DFT results

Q: What does GGA-PBEsol give for ScGa3O6 (space group P-6m2)?
A: The mean electron effective mass is 0.24 m_e.

Task: estimate the GGA-PBEsol result for TiTaNbAl9 (space group Fmm2).
Answer: phonon-limited resistivity at 300 K 22.1 μΩ cm